Task: estimate the DFT-r2SCAN result for Hf3CN2 (space group Immm, No. 71).
Answer: EFG Vzz (C) 0.36 ×10²¹ V/m², carbon electric field gradient (EFG) asymmetry parameter 0.73, EFG Vzz (N) -0.43 ×10²¹ V/m², nitrogen electric field gradient (EFG) asymmetry parameter 0.39, magnitude of e²qQ/h at the N site 0.212 MHz and highest NQR transition frequency for N 0.179 MHz